Calculated properties

According to HSE06 ΔSCF on r2SCAN geometries, a Ga atom (neighbours O at 1.79, 1.85, 1.86 and 1.88 Å; nearest metal Ga at 2.99 Å; 2.33 Å from the defect) at interstitial H (charge +1; as a hydroxyl; nearest metals Ga at 2.3 Å, Zn at 2.6 Å, Zn at 2.7 Å, Ga at 2.9 Å and In at 3.1 Å) in amorphous InGaZnO4 of low density (5.53 g/cm³) (remark: not checked against measurements; a learned potential made the glass; without the cell's charged background, about 0.2 eV higher per unit of positive charge) has a core-electron binding energy shift ΔCEBE of Ga 2p from the Ga mean in the defect-free film of 0.64 eV.